Simulation summary

We ran r²SCAN on HSE06 geometries on the vacancy–Ga complex (V_Al–Ga_Al) in α-aluminum oxide [R-3c, #167] (charge -1, spin 1, about C1 symmetry, nucleus: Al with 6 O at 1.83 to 1.96 Å, 1.87 Å from the atom with the most spin) (remark: the isotropic part lacks core polarization) and found that its isotropic component of the aluminum-27 hyperfine interaction is -11.4 MHz and its ²⁷Al dipolar hyperfine coupling b (A∥ = a_iso + 2b) is 0.50 MHz.

When the Zn–Y complex (Zn_Al–Y_Al) in wurtzite aluminum nitride [P6_3mc, #186] (charge 0, spin 1/2, about Cs symmetry, nucleus: Al with 4 N at 1.85 to 1.89 Å, 1.87 Å from the atom with the most spin, mean of 2 alike) is calculated with HSE06 (remark: the isotropic part lacks core polarization), the isotropic component of the aluminum-27 hyperfine interaction is -23.3 MHz and the ²⁷Al dipolar hyperfine coupling b (A∥ = a_iso + 2b) is 0.62 MHz.